DFT results

At the SevenNet-0 (machine-learned potential) level, HfCo4Al8 (space group I4/mmm) shows a volume per atom of 13.8 A^3/atom.